| Compound | Symmetry | Case | Method | Remark | Result |
|---|---|---|---|---|---|
| Zn2Cd4SeTe5 | Pmm2 | +2.4% biaxial strain in the (010) plane, other dimensions held | r²SCAN | - | ⟨dNN⟩ 2.751 Å; distance from cadmium to the closest atom in its first coordination shell 2.719 Å; longest Cd–neighbour distance in the first coordination sphere 2.873 Å |
| GaAl6P7 | Cm | -3% biaxial strain in the (010) plane, other dimensions held | r²SCAN | - | ⟨dNN⟩ 2.315 Å; distance from gallium to the closest atom in its first coordination shell 2.314 Å; longest Ga–neighbour distance in the first coordination sphere 2.331 Å |
| MnCoNi2 | Pmmm, #47 | on the lattice of MnCoPt2 | PBE | - | ⟨dNN⟩ 2.626 Å; average distance from the Ni site to its 12 nearest neighbors 2.705 Å |
| Ca3Ag3SbPAs | P-6, #174 | +1% biaxial strain in the (0001) plane, other dimensions held | PBEsol | - | ⟨dNN⟩ 2.813 Å; distance from antimony to the closest atom in its first coordination shell 2.829 Å; longest Sb–neighbour distance in the first coordination sphere 3.133 Å |
| FeB-type HfSi | Pnma, #62 | +2.4% biaxial strain in the (100) plane, other dimensions held | PBEsol | - | ⟨dNN⟩ 2.621 Å; distance from silicon to the closest atom in its first coordination shell 2.513 Å; longest Si–neighbour distance in the first coordination sphere 2.900 Å |
| ZrMoSi2 | Pmm2, #25 | on the lattice of TiMoSi2 | r²SCAN | - | ⟨dNN⟩ 2.572 Å; average distance from the Zr site to its 12 nearest neighbors 2.792 Å |
| HfZrSe4 | P-3m1 | +2% biaxial strain in the (0001) plane, other dimensions held | PBE+D3(BJ) | - | ⟨dNN⟩ 2.692 Å; distance from selenium to the closest atom in its first coordination shell 2.688 Å; longest Se–neighbour distance in the first coordination sphere 2.697 Å |
| Ge4STeSe2 | Pm | -1.5% biaxial strain in the (001) plane, other dimensions held | rVV10 | - | ⟨dNN⟩ 2.581 Å; distance from tellurium to the closest atom in its first coordination shell 2.764 Å; longest Te–neighbour distance in the first coordination sphere 2.871 Å |
| Hf3SiO8 | Pmm2, #25 | on the lattice of Hf3TiO8 | PBEsol | - | ⟨dNN⟩ 1.909 Å; average distance from the Si site to its 4 nearest neighbors 1.813 Å |
| Hf2NbMo2C5 | I4/mmm, #139 | on the lattice of Ta2NbMo2C5 | PBE | - | ⟨dNN⟩ 2.194 Å; average distance from the Hf site to its 6 nearest neighbors 2.236 Å |
| SiC | P3m1, #156 | +2.25% shear strain between [0001] and [1-100] | PBEsol | - | ⟨dNN⟩ 1.880 Å; distance from silicon to the closest atom in its first coordination shell 1.878 Å; longest Si–neighbour distance in the first coordination sphere 1.895 Å |
| YbTiWO6 | P4mm, #99 | on the lattice of YbHfWO6 | PBEsol | doubtful | ⟨dNN⟩ 1.944 Å |